Compound, Symmetry, Functional, m_e* [m_0]
SnGeBi4Te8, C2/m, SCAN, 0.13
Ga1 Ir1 Li1 Nb1, "F-43m, #216", DFT (PBEsol), 0.28